DFT results

Crystal; Symmetry; Functional; Remark; Energy relative to the P63/mmc structure [meV/atom]
rocksalt BN; -; r2SCAN meta-GGA; doubtful: it includes the strain energy of another functional's geometry; 1930
BaH2; Fm-3m, no. 225; DFT (PBE); -; 6.29